First-principles data

At the HISS level, near-interfacial V_O defect with one S atom added, a-HfO2 on a-SiO2 (in the amorphous HfO2, 1.2 Å away from interface 1) (remark: one site in one model; a metastable level in HSE06; the defect moves or rebonds away from this site; includes a wider rearrangement of the stack; an unsure charge correction; the same calculation in HSE06 missed its lab check) shows a (+5/+4) charge transition level above the VBM of amorphous HfO2 of 1.48 eV, a (+2/+1) charge transition level above the VBM of amorphous HfO2 of 3.14 eV and a (+1/0) charge transition level above the VBM of amorphous HfO2 of 1.99 eV.